First-principles data

DFT-PBE gives Cu2ScGaO4 (P-3m1, #164) an isotropic shear modulus μ (Hill approximation) of 48.71 GPa, an aggregate Young's modulus Y (VRH) of 130.8 GPa, a C11 of 198.4 GPa, a C12 of 73.32 GPa and a C13 of 93.29 GPa.

DFT-PBE predicts that Ag2TeO3 (C2/m, #12) has a calculated band-gap energy of 0.9 eV.

PET-OMat-S (machine-learned potential) gives Nb2WO6 (P42/mnm, #136) (remark: without LO-TO splitting) a highest optical phonon frequency at Γ of 825 cm-1.

DFT-PBEsol gives NiCu (P-3m1, #164) a cell volume per atom of 11 Å³/atom.

SevenNet-l3i5 (machine-learned potential) predicts that Sc2CoIrO6 (C2/m, #12) (remark: doubtful: it relaxed to a cell whose proportions differ from the given one's by over 8%) has an incompressibility of 115 GPa.

MACE-MPA-0 (machine-learned potential) predicts that Ir3Pb2Se2 (R-3m, #166) (remark: doubtful: it relaxed to a cell whose proportions differ from the given one's by over 8%; without LO-TO splitting) has a highest optical phonon frequency at Γ of 183 cm-1.

r2SCAN+D3(BJ) gives moschelite (HgI) (I4/mmm) a formation energy of -0.5 eV/atom. Experiment gives HgI (I4/mmm) a formation enthalpy of -28.91 kcal/mol for Hg2I2 (298 K).

DFT-PBEsol predicts that TaVS5 (P21/m, #11) has an average distance from the S site to its first coordination shell of 2.413 Å.

DFT (LDA) predicts that SnGeC14 (P-4m2, #115) (under biaxial strain of +1% in the (001) plane, other dimensions fixed) has a strain energy of 3.655 meV/atom and an average in-plane stress (tensile positive) of 7.865 GPa.

DFT-PBE predicts that FeCoPt2 (Fm-3m, #225) (remark: not the ground state) has an electronic density of states near the Fermi level (within about 0.2 eV) of 1.319 states/eV per atom, a Fermi velocity averaged over the Fermi surface of 2.657 10⁵ m/s, a spin polarization P close to the Fermi level of -80.38 % and a maximum spin magnetic moment on a single atom of 2.988 Bohr magnetons.

WC predicts that FePtNi6 (P4/mmm, #123) has a magnetic moment of 0.8 μB per atom.

DFT-r2SCAN gives CuAu-ordered InGaSb2 (remark: doubtful: it includes the strain energy of another functional's geometry) a total energy with respect to the Cm structure of -236.1 meV/atom.